First-principles data

- α-Ga2O3 (R-3c) with Cl/(Cl+O) = 2.08% (1.3×10²¹ cm⁻³), neutral dopants on a regular lattice, r2SCAN cell of the dopant-free crystal, SOC off: HSE06 on r2SCAN geometries (remark: not checked against measurements) number of free electrons per dopant 1, theoretical band gap of the undoped host 4.616 eV
- yttrium-doped cubic SrTiO3 (space group Pm-3m), 12.5% Sr-site substitution, 2.1×10²¹ cm⁻³, neutral dopants on a regular lattice, r2SCAN cell of the dopant-free crystal, SOC off: LAK on r2SCAN geometries (remark: not checked against measurements; forms that distort the whole host were lower) number of free electrons per dopant 1
- Pmc21 MgZnO2 doped with 1.3×10^21 cm^-3 Zr on Mg sites (6.25% substitution), long-range-ordered alloy, regularly spaced neutral dopants, constrained to the pristine r2SCAN cell, no SO coupling: LAK on r2SCAN geometries (remark: not checked against measurements) number of free electrons per dopant 2
- wurtzite CdS (P63mc) with Cl on 2.78% of the S sites (5.5×10²⁰ cm⁻³), periodic array of neutral dopants, at the undoped r2SCAN+rVV10 lattice, no spin-orbit coupling: r²SCAN (remark: not checked against measurements) number of free electrons per dopant 1
- Si3Ge (P-4m2) with Sb on 1.04% of the Si sites (3.8×10²⁰ cm⁻³), ordered alloy, periodic array of neutral dopants, site beside 2 Si and 2 Ge, at the undoped r2SCAN lattice, site symmetry mm2, no spin-orbit coupling: LAK on r2SCAN geometries (remark: not checked against measurements; another form is close in energy, and other methods may prefer it) number of free electrons per dopant 1
- S-doped BAs (F-43m, 5.7×10²⁰ cm⁻³, 1.56% of As sites substituted), neutral dopants on a regular lattice, r2SCAN cell of the dopant-free crystal, SOC off: HSE06 on r2SCAN geometries (remark: not checked against measurements) number of free electrons per dopant 1, theoretical band gap of the undoped host 1.821 eV
- GaAlAs2 (P-4m2) with Se on 6.25% of the As sites (1.4×10²¹ cm⁻³), ordered alloy, periodic array of neutral dopants, at the undoped r2SCAN lattice, no spin-orbit coupling: TASK on r2SCAN geometries (remark: not checked against measurements) number of free electrons per dopant 1
- CdTe (F-43m) with Br on 3.12% of the Te sites (4.5×10²⁰ cm⁻³), periodic array of neutral dopants, at the undoped r2SCAN+rVV10 lattice, no spin-orbit coupling: TASK on r2SCAN geometries (remark: not checked against measurements) number of free electrons per dopant 1
- cubic SrTiO3 (Pm-3m) with Cl on 1.23% of the O sites (6.2×10²⁰ cm⁻³), periodic array of neutral dopants, at the undoped r2SCAN lattice, no spin-orbit coupling: LAK on r2SCAN geometries (remark: not checked against measurements; forms that distort the whole host were lower) number of free electrons per dopant 1
- InN (space group P63mc) with 2.78% Te occupancy of the N sites (8.9×10²⁰ Te atoms per cm³), neutral dopants on a regular lattice, r2SCAN cell of the dopant-free crystal, SOC off: HSE06 on r2SCAN geometries (remark: not checked against measurements) number of free electrons per dopant 1, theoretical band gap of the undoped host 0.660 eV
- Zn2SnO4 (P4122) with Al on 12.5% of the Zn sites (3.1×10²¹ cm⁻³), periodic array of neutral dopants, site beside 6 O, at the undoped r2SCAN lattice, no spin-orbit coupling: HSE06 on r2SCAN geometries (remark: not checked against measurements) number of free electrons per dopant 1, theoretical band gap of the undoped host 3.228 eV
- S-doped BAs (F-43m, 3.12% of As sites substituted, 1.1×10²¹ cm⁻³), neutral dopants on a regular lattice, r2SCAN cell of the dopant-free crystal, SOC off: r²SCAN (remark: not checked against measurements) number of free electrons per dopant 1